DFT results

(-111)-oriented monoclinic ZrO$_2$ after surface hydroxylation (4.5 × 10¹⁴ OH/cm² in bridging sites), Zr atom (in C7H10NZr; bonded to N and 6 C, and to 2 O of the surface) of the adsorbed product of the step O-Zr(C5H5)(NMe2)2* → O-Zr(C5H5)(NMeCH2)* + HNMe2 (earlier: ZrCp(NMe2)3 binds at O-H and loses NMe2 as HNMe2), adsorption density 0.75 nm⁻² / r²SCAN ΔSCF on r²SCAN+rVV10 geometries (remark: its lab check passed, but had no case like this; the product may have lower forms; less sure for a transition metal in a compound) / Zr 3d5/2 binding energy shift relative to the substrate peak -1.20 eV / initial-state contribution to the substrate-referenced zirconium 3d5/2 binding-energy shift -1.10 eV / core-hole screening contribution to the Zr 3d5/2 BE shift relative to the substrate signal -0.10 eV
α-cristobalite SiO$_2$(101) surface with 4.9 single silanol groups per nm², Zr atom (in C9H17N2O3Zr; bonded to 2 N and 3 C, and to O of the surface) of the adsorbed product of the step O-Zr(C5H5)(NMe2)2* + O3 → O-Zr(NMe2)2(C5H5O3)* (earlier: ZrCp(NMe2)3 binds at O-H and loses NMe2 as HNMe2), adsorption density 0.61 nm⁻² / r²SCAN ΔSCF on r²SCAN+rVV10 geometries (remark: not checked against measurements; the product may have lower forms; less sure for a transition metal in a compound) / Zr 3d5/2 chemical shift relative to Zr bonded to 3 N and 5 C in gaseous cyclopentadienyltris(dimethylamido)zirconium 0.68 eV / initial-state part of the Zr 3d5/2 shift (relative to Zr bonded to 3 N and 5 C in gaseous ZrCp(NMe2)3) 1.13 eV / final-state (screening) part of the Zr 3d5/2 shift (relative to Zr bonded to 3 N and 5 C in gaseous ZrCp(NMe2)3) -0.45 eV
hydroxylated α-Al$_2$O$_3$ (0001) facet with bridge-bonded OH at a surface concentration of 15.3/nm², Zr atom (bonded to 4 O, and to 3 O of the surface) of intact adsorbed Zr(OMe)4, adsorption density 0.73 nm⁻² / PBEsol ΔSCF on r²SCAN+rVV10 geometries (remark: not checked against measurements; less sure for a transition metal in a compound) / core-level Zr 3d5/2 binding-energy shift (relative to Zr bonded to 4 O in gaseous Zr(OMe)4) -1.44 eV
pristine TiN (100) facet, Zr atom (in C9H17N2Zr; bonded to 2 N and 5 C, and to N of the surface) of the adsorbed product of the step ZrCp(NMe2)3 → Zr(C5H5)(NMe2)2* + NMe2*, adsorption density 0.86 nm⁻² / PBEsol ΔSCF on r²SCAN+rVV10 geometries (remark: not checked against measurements; the program warned about the relaxation's electronic state; the product may have lower forms; less sure for a transition metal in a compound) / core-level Zr 3d5/2 binding-energy shift (relative to Zr bonded to 3 N and 5 C in gaseous ZrCp(NMe2)3, after adding the adsorbate-free surface's work function) -2.41 eV